Computed values

Zn₇MgSe₈ (space group No. 216), Pd in an interstitial position (Pdᵢ), ordered structure, atoms exchanged with the bulk elements
functional: DFT-HSE06
remark: a lower state may be missing; a hybrid suits this metal reservoir poorly; not checked against measurements
formation energy with Fermi level in mid gap: 1.15 eV
most stable charge with Fermi level in mid gap: 0.00 e
formation energy with Fermi level at valence band top (charge +1): 0.33 eV
formation energy with Fermi level at valence band top (charge 0): 1.15 eV

chlorine substituted on a Si site at the CSL interface between C54-type TiSi₂(001) and bcc Ta(110), 1.18 nm²/solute atom, surface cells 6:15, twist θ = 10.7°, ε(Ta) = 1.6% and 0.2%, a < b < c
functional: DFT-r2SCAN
remark: not checked against measurements; an idealized interface, with no sites tried inside the Ta; the conductor would break within itself first
free-surface segregation energy from a substitutional site in bulk TiSi2 (negative if bound) (solute on the Ta fracture surface): -4.37 eV

amorphous In₂O₃ (a-In₂O₃), In atom (neighbours O at 2.13, 2.18, 2.20, 2.25 and 2.29 Å; H at 1.89 Å; nearest metal In at 3.21 Å; 1.89 Å from the defect) at an O vacancy holding one H (charge +1; as H on metal; the missing O was bonded to 4 In; nearest metals In at 2.3 Å, In at 2.4 Å, In at 2.5 Å, In at 2.6 Å and In at 3.5 Å)
functional: HSE06 ΔSCF on r2SCAN geometries
remark: not checked against measurements; a learned potential made the glass; without the cell's charged background, about 0.2 eV higher per unit of positive charge
core-level In 3d binding-energy shift (relative to its element's mean in the defect-free film): 0.00 eV

hydrogen interstitial in low-density a-InGaZnO₄ with a density of 5.24 g cm⁻³
functional: HISS
remark: a learned potential made the glass; not checked against measurements; in r2SCAN it would probably ionise first at some sites
standard deviation over sites of the lowest single-hop barrier (charge -1, H moves among the metals): 0.29 eV

bare Ir(111) slab, Si atom (in C8H20N2Si; bonded to 2 N, and to 2 Ir of the surface) of reacted SiH2(NHtBu)2 (split into C8H20N2Si (on Ir) and 2 × H (on Ir)), adsorbed at a surface density of 0.63 × 10¹⁴ per cm²
functional: RPBE ΔSCF on r2SCAN+rVV10 geometries
remark: its lab check passed, but had no case like this; other products may be lower
core-level Si 2p3/2 binding energy (from the Fermi level, calibrated to one measured line): 99.94 eV

BiSbTe₃ (space group No. 10), Pb on the Sb site (PbSb), alloy with an ordered atomic arrangement
functional: r2SCAN+rVV10 with HSE06 band edges + a hydrogenic model with r2SCAN's band mass
remark: an unsure finite-size correction; spin-orbit coupling matters here, and is left out; this method missed its lab check
transition level above valence band (0/-1): 0.00 eV
transition level below conduction band (0/-1): 0.60 eV

reaction Rh(cod)(Cp)* → Rh(cyclo[CCH2CH2CHCHCH2CH2CH])(Cp)* + H* on Rh(211) precovered with 11.2 H per nm², 1.78 nm² cell, cod: 1,5-cyclooctadiene
functional: RPBE//rev-vdW-DF2
remark: the barrier may be too high, as the path starts above the reactants' lowest state
energy of the transition state relative to the gas-phase reactant: 2.38 eV
energy of the transition state less that on the clean surface, both relative to the gas: 1.84 eV

zinc-blende AlAs (space group F-43m), C on As's site next to interstitial H, charge -2, C2v symmetry, local vibrational mode: the 2nd highest of 14
functional: PBEsol at r2SCAN's lattice
harmonic wavenumber (64-site cell, one k-point): 1118 cm-1